Computed values

PtAu (P-6m2) by GGA-PBEsol => density of electronic states g(E) within roughly 0.2 eV on either side of the Fermi level 0.506 states/eV per atom, mean Fermi speed 7.237 10⁵ m/s, shear modulus (VRH average) 56.94 GPa, Hill-averaged Young's modulus 157.6 GPa, energy per atom referenced to the CuPt-type structure 21.09 meV per atom, Voigt-Reuss-Hill Poisson ratio ν_VRH 0.384
α-Sn (Fd-3m) by GGA-PBEsol (remark: doubtful) => density of electronic states g(E) within roughly 0.2 eV on either side of the Fermi level 0.063 states/eV per atom
CoNiPCl (P3m1, #156) by DFT-LDA (remark: doubtful) => density of electronic states g(E) within roughly 0.2 eV on either side of the Fermi level 0.479 states/eV per atom, spin polarisation near the Fermi level -35.31 %
SnPbZrNbO₆ (Imm2, #44), -1.5% strain applied along the [100] axis by GGA-PBEsol => density of electronic states g(E) within roughly 0.2 eV on either side of the Fermi level 0.260 states/eV per atom, ΔE vs. the undeformed cell 0.909 meV per atom, axial stress under uniaxial loading (tensile positive) -1.073 GPa
ZrAg (Pm3̄m, #221) by GGA-PBEsol => density of electronic states g(E) within roughly 0.2 eV on either side of the Fermi level 1.499 states/eV per atom, mean Fermi speed 2.910 10⁵ m/s, total energy with respect to the P4/nmm structure 149.4 meV per atom
ZnZrH₆ (R3̄m, #166), under 20 GPa pressure by GGA-PBEsol (remark: doubtful) => density of electronic states g(E) within roughly 0.2 eV on either side of the Fermi level 0.066 states/eV per atom
delta-niobium mononitride, under 1.5 GPa pressure by GGA-PBEsol => density of electronic states g(E) within roughly 0.2 eV on either side of the Fermi level 0.470 states/eV per atom
Si₇C (P4̄3m, #215), (001) plane strained biaxially by -1.5% by r²SCAN => density of electronic states g(E) within roughly 0.2 eV on either side of the Fermi level 0.035 states/eV per atom, ΔE vs. the undeformed cell 5.099 meV per atom, mean in-plane normal stress in the tension-positive convention -3.322 GPa
Pt3PdSi4 (Pm) by DFT-LDA => density of electronic states g(E) within roughly 0.2 eV on either side of the Fermi level 0.230 states/eV per atom, shear modulus (VRH average) 77.54 GPa, Hill-averaged Young's modulus 205.7 GPa, Voigt-Reuss-Hill Poisson ratio ν_VRH 0.326, longitudinal sound velocity vl (polycrystalline) 5.140 km s⁻¹, shear sound speed (polycrystalline) 2.609 km s⁻¹
FeB-type manganese monoboride, (001) plane strained biaxially by +4.5% by LDA (VWN) => density of electronic states g(E) within roughly 0.2 eV on either side of the Fermi level 0.637 states/eV per atom, spin polarisation near the Fermi level 24.78 %, largest local spin magnetic moment μ_spin 1.793 Bohr magnetons
indium(III) arsenide (P6₃/mmc, #194) by GGA-PBEsol => density of electronic states g(E) within roughly 0.2 eV on either side of the Fermi level 0.431 states/eV per atom, mean Fermi speed 7.503 10⁵ m/s
CuGe3Te4 (Cmmm), at 8 GPa by WC => density of electronic states g(E) within roughly 0.2 eV on either side of the Fermi level 0.350 states/eV per atom
Ge₃SSe₅, sheet, lattice fixed to that of Pt₃SSe₅ by DFT-LDA (remark: doubtful) => density of electronic states g(E) within roughly 0.2 eV on either side of the Fermi level 0.225 states/eV per atom
Sb2S2Te (I4/mmm), on the lattice of In2S2Te by r²SCAN (remark: doubtful) => density of electronic states g(E) within roughly 0.2 eV on either side of the Fermi level 0.177 states/eV per atom
tantalum mononitride (P6₃mc, #186) by optB88-vdW => density of electronic states g(E) within roughly 0.2 eV on either side of the Fermi level 0.205 states/eV per atom
W5Ir (Cmmm), at 7.5 GPa by GGA-PBEsol => density of electronic states g(E) within roughly 0.2 eV on either side of the Fermi level 0.836 states/eV per atom
Mg6Zn2CN (P4/mmm), +1.6% biaxial strain in the (100) plane by r²SCAN => density of electronic states g(E) within roughly 0.2 eV on either side of the Fermi level 0.320 states/eV per atom
ScCrH₂ (Pmmm, #47), +2% strain applied along the [001] axis by GGA-PBE => density of electronic states g(E) within roughly 0.2 eV on either side of the Fermi level 0.430 states/eV per atom, mean Fermi speed 3.165 10⁵ m/s, spin polarisation near the Fermi level -10.44 %, largest local spin magnetic moment μ_spin 1.798 Bohr magnetons
PtRhAl₄ (P4/mmm, #123) by GGA-PBE => density of electronic states g(E) within roughly 0.2 eV on either side of the Fermi level 0.425 states/eV per atom
TiHf₂Si₆ (C222, #21), lattice fixed to that of TiTa₂Si₆ by GGA-PBEsol => density of electronic states g(E) within roughly 0.2 eV on either side of the Fermi level 0.364 states/eV per atom
LiPt₆Mg (P4/mmm, #123), lattice fixed to that of LiPt₆Zn by r²SCAN => density of electronic states g(E) within roughly 0.2 eV on either side of the Fermi level 0.699 states/eV per atom
HfTiC2 (Pmmn) by DFT-LDA => density of electronic states g(E) within roughly 0.2 eV on either side of the Fermi level 0.150 states/eV per atom
TiPt₂Se₆ (P3̄m1, #164) by SCAN => density of electronic states g(E) within roughly 0.2 eV on either side of the Fermi level 0.226 states/eV per atom
TiMoAlC (P-3m1), +3% biaxial strain in the (0001) plane, other dimensions held by GGA-PBE => density of electronic states g(E) within roughly 0.2 eV on either side of the Fermi level 0.304 states/eV per atom
BaHfAl₄ (F4̄3m, #216), (111) plane strained biaxially by +2% by LAK => density of electronic states g(E) within roughly 0.2 eV on either side of the Fermi level 0.636 states/eV per atom
Cs₄Sn₃S₃ (Fmm2, #42) by r²SCAN (remark: doubtful) => density of electronic states g(E) within roughly 0.2 eV on either side of the Fermi level 0.293 states/eV per atom
MoNbS₂Se₂ (P3m1, #156) by GFN1-xTB (tight binding) => density of electronic states g(E) within roughly 0.2 eV on either side of the Fermi level 0.784 states/eV per atom
TlHg3 (Pm-3m), on the lattice of MgHg3 by GGA-PBEsol => density of electronic states g(E) within roughly 0.2 eV on either side of the Fermi level 0.268 states/eV per atom
ruthenium metal, under 12 GPa pressure by WC => density of electronic states g(E) within roughly 0.2 eV on either side of the Fermi level 0.772 states/eV per atom
Ti₂Ru₃RhAl₂ (P4/mmm, #123), (001) plane strained biaxially by +2% by r²SCAN => density of electronic states g(E) within roughly 0.2 eV on either side of the Fermi level 0.344 states/eV per atom, mean in-plane normal stress in the tension-positive convention 8.456 GPa
C54 titanium disilicide (Fddd, #70), -1.2% strain applied along the [010] axis by PW91 (remark: doubtful: the average over energy may be far from the value at the Fermi level itself, and can even change the other way) => density of electronic states g(E) within roughly 0.2 eV on either side of the Fermi level 0.369 states/eV per atom
tetragonal BaFe2As2 (I4/mmm), +0.8% uniaxial strain along [001] by GGA-PBEsol => density of electronic states g(E) within roughly 0.2 eV on either side of the Fermi level 0.648 states/eV per atom, ΔE vs. the undeformed cell 0.257 meV per atom, axial stress under uniaxial loading (tensile positive) 0.432 GPa